Within PBEsol, Cd6STe5 in P3m1, trigonal is found to have a volume of 32.6 Å³ per atom.